We ran rVV10 on a neutral In-on-Ga antisite (next to 1 Ga and 3 Se) in In3Ga5Te4Se4 in Pm (32-atom cell, from the pure elements) and found that its formation enthalpy is 0.08 eV.
When a neutral Cu-on-Ga antisite in CaPtCuGa2 in I-4m2 (25-atom cell, from the pure elements) is calculated with r²SCAN, the formation enthalpy is 0.97 eV.
When a neutral W vacancy in D019 WIr3 in P63/mmc (24-atom cell, Ir-rich) is calculated with PBEsol, the formation enthalpy is 1.60 eV.
When a neutral vacant Pd site (site 4 of 4) in ZrPd9Sb2 in P4/mmm (24-atom cell, from the pure elements) is calculated with HSE06 (remark: doubtful: it includes the strain energy of another functional's geometry), the formation enthalpy is 1.83 eV.
When a neutral Te-on-Cd antisite (site 2 of 4) in Cd4Zn3S5Te2 in R3m (42-atom cell, from the pure elements) is calculated with GAM (remark: doubtful: it includes the strain energy of another functional's geometry), the formation enthalpy is 3.13 eV.
When a neutral Rb vacancy (8-fold site) in Rb2As3 in Fmmm (30-atom cell, Rb-rich) is calculated with LDA (remark: doubtful: it includes the strain energy of another functional's geometry), the formation enthalpy is 1.98 eV.
When a neutral Hf-on-Ga antisite (site 1 of 3) in HfFe6Ga6 in Immm (26-atom cell, from the pure elements) is calculated with SevenNet-0 (machine-learned potential), the formation enthalpy is -0.32 eV.
We ran PBEsol on a neutral Mg-on-In antisite (site 4 of 5) in MgIn12Sn3 in P4/mmm (32-atom cell, from the pure elements) and found that its formation enthalpy is -0.27 eV.
We ran PBEsol on a neutral vacant Na site in NaBa3IrO6 in R-3c (44-atom cell, from the pure elements) and found that its formation enthalpy is 2.39 eV.
When a neutral In vacancy (site 3 of 3) in In5GaP6 in C222 (24-atom cell, from the pure elements) is calculated with SOGGA (remark: doubtful: it includes the strain energy of another functional's geometry), the formation enthalpy is 4.19 eV.
When a neutral Al-on-Ga antisite (next to 2 As and 2 P) in Ga4Al2P3As3 in Pm (24-atom cell, from the pure elements) is calculated with PBEsol, the formation enthalpy is -0.29 eV.
We ran PBEsol on a neutral vacant Ir site (site 1 of 2) in BaLa8Ir4 in P-1 (26-atom cell, from the pure elements) and found that its formation enthalpy is 2.10 eV.
We ran LDA on a neutral Se-on-Te antisite (site 1 of 2) in Zn5Se3Te2 in R3m (40-atom cell, from the pure elements) (remark: doubtful: it includes the strain energy of another functional's geometry) and found that its formation enthalpy is -0.42 eV.
When a neutral vacant Se site (site 2 of 2) in Zn2SSe in Pmc2_1 (32-atom cell, from the pure elements) is calculated with PET-OMat-S (machine-learned potential), the formation enthalpy is 3.18 eV.
When a neutral Si-on-Ge antisite (next to 3 Ge and 1 Si) in SiGe in Imm2 (32-atom cell, Si-rich) is calculated with LAK (remark: doubtful: it includes the strain energy of another functional's geometry), the formation enthalpy is 0.03 eV.
We ran r2SCAN+D4 on a neutral vacant Cl site in ThOHCl in R-3m (32-atom cell, from the pure elements) and found that its formation enthalpy is 4.58 eV.
We ran SCAN+rVV10 on a neutral Rb-on-Ag antisite in Cs3RbAg2P2 in Pm (32-atom cell, from the pure elements) (remark: doubtful: it includes the strain energy of another functional's geometry) and found that its formation enthalpy is 1.40 eV.
When a neutral Y vacancy in Rb2KYF6 in P21/c (40-atom cell, from the pure elements) is calculated with r²SCAN (remark: doubtful: it includes the strain energy of another functional's geometry), the formation enthalpy is 19.46 eV.
We ran r²SCAN on a neutral H interstitial defect in CaNi8 in I4/mmm (27-atom cell, from the pure elements) and found that its formation enthalpy is -0.14 eV.
We ran HSE06 on a neutral vacant In site (site 1 of 3) in Au2In3Sn in P-4m2 (24-atom cell, from the pure elements) (remark: doubtful: it includes the strain energy of another functional's geometry) and found that its formation enthalpy is 0.69 eV.
We ran HSE06 on a neutral Al interstitial in Zn3Al2O6 in R3m (44-atom cell, from the pure elements) (remark: doubtful: it includes the strain energy of another functional's geometry) and found that its formation enthalpy is 4.56 eV.
When a neutral Ge-on-Cu antisite in YCuMnGe2 in I-4m2 (25-atom cell, from the pure elements) is calculated with HSE06 (remark: doubtful: it includes the strain energy of another functional's geometry), the formation enthalpy is 1.34 eV.
When a neutral vacant Sr site in SrCu3O4 in Cmmm (32-atom cell, from the pure elements) is calculated with r²SCAN (remark: doubtful), the formation enthalpy is 7.21 eV.
When a neutral W-on-Na antisite (site 2 of 3) in Na3LiWO5 in P-1 (40-atom cell, from the pure elements) is calculated with PBEsol, the formation enthalpy is 5.12 eV.